Computed values

According to r2SCAN, a dilute Al dopant in Ga4Mn (space group Im-3m) (remark: it replaces Ga; with a chemical potential of -0.08 eV for the replaced atom) has a heat of solution with respect to the pure elemental solute of 0.04 eV.

At the r2SCAN level, a dilute V dopant in L10 PdMn (remark: it replaces Mn; with a chemical potential of -0.74 eV for the replaced atom) shows a heat of solution with respect to the pure elemental solute of -0.35 eV.

According to r2SCAN, a dilute Ca dopant in TiSb2 (space group I4/mcm) (remark: it replaces Ti; with a chemical potential of -1.25 eV for the replaced atom) has a heat of solution with respect to the pure elemental solute of -0.64 eV.

According to r2SCAN, a dilute Hf solute on Zr's site in rock-salt ZrN (space group Fm-3m) (remark: with a chemical potential of -2.72 eV for the replaced atom) has a heat of solution with respect to the pure elemental solute of -2.66 eV.